DFT (LDA) run on Y4GaAsS2 (space group P2/m), Ga_S^{0} (site 1 of 2), 32-atom cell, from the pure elements (remark: doubtful: it includes the strain energy of another functional's geometry) finished: formation energy = 3.71 eV
DFT-r2SCAN run on Y2ZnGa3 (space group P3m1) finished: unit-cell parameter a = 4.335 Å, lattice parameter c = 7.419 Å, crystallographic density Dx = 6.220 g/cm^3, mean nearest-neighbour distance = 2.692 Å, shortest interatomic distance = 2.508 Å
r²SCAN+SOC run on Hf6ZrCN6 (space group R3m), C_N^{0} (site 2 of 6), 56-atom cell finished: electronic DOS in a window of about ±0.4 eV centered on the Fermi energy = 0.267 states/eV per atom
DFT-r2SCAN run on CdHg4SSe4 (space group I-4m2), (100) surface, 8.6 Å film finished: surface energy γ = 0.22 J m⁻²
EAM (force field) run on Pd3Ag (space group Pm-3m), (111) surface, 11.3 Å film finished: surface energy γ = 1.35 J m⁻²
DFT (LDA) run on Ag7Al (space group Fm-3m), Sn_Al, 1 in 4 (remark: doubtful: it includes the strain energy of another functional's geometry) finished: substitution energy = 0.29 eV
r²SCAN+D3(BJ)-ATM run on Ag14GaSn (space group Amm2), neutral Ag vacancy (site 4 of 7), 32-atom cell, from the pure elements finished: formation energy = 0.88 eV
DFT-HSE06 run on rutile GeO2 (space group P42/mnm), Mg substituting for Ge, 1 in 8 finished: theoretical maximum gap around the Fermi energy = 2.716 eV, net spin magnetic moment per cell = 2 μ_B, maximum site-projected spin moment = 0.279 μ_B [observed: undoped GeO2 (rutile, P42/mnm): band gap 4.68 eV]
DFT-PBEsol run on ZrNbGa (space group P4/nmm) finished: lowest optical phonon frequency at Γ (imaginary shown as negative) = 103.0 cm-1
PBEsol+U run on NiV2O6 (space group Amm2), (010) surface, 5.3 Å film finished: conduction band minimum below the vacuum level = 5.51 eV
DFT-PBEsol run on MgAg3Ga3, (10-11) film, about 13 Å thick (on the ordered crystal's own axes), with Cu for the outermost Ag finished: theoretical E_gap = 0.00 eV
v2-sregTM run on YScInAl (space group F-43m), (110) surface, 12.5 Å film finished: WF = 3.74 eV
AM05 run on Sn2Ge3SiN8 (space group R3m), neutral Sn vacancy (6-fold site), 28-atom cell finished: theoretical maximum gap around the Fermi energy = 0.709 eV, theoretical gap between the highest occupied and lowest unoccupied levels = 0.000 eV
DFT-r2SCAN run on Ag2C2N2TeS (space group Pmn21) finished: average distance between each Te atom and its closest neighbour = 2.026 Å
DFT (LDA) run on Ba4PBiO (space group I4mm), Sb_Bi, 1 in 5 (remark: doubtful: it includes the strain energy of another functional's geometry) finished: substitution energy = -0.23 eV
DFT-r2SCAN run on L12 Pt3Al, Si_Pt, 4.17% Si finished: electronic DOS in a window of about ±0.4 eV centered on the Fermi energy = 0.393 states/eV per atom